When Ga substituting for Zn in Ti2RuZn (space group P4/mmm) (1 in 8) is calculated with HSE, the substitution energy is -0.59 eV. When a Te_Br center (4-fold site) in ordered Cs0.4Li0.6Br (space group C2/m) (1 out of 15) is calculated with r²SCAN, the substitution energy is 3.06 eV. We ran rVV10 on SnTeS (space group P4_2mc) and found that its volume per atom is 31.6 A^3/atom. When In substituting for Ge in Hf3Zr2Ge3 (space group P63/mcm) (1 in 12) is calculated with r²SCAN, the density of states N(E) averaged over approximately E_F ± 0.4 eV is 0.475 states/eV per atom.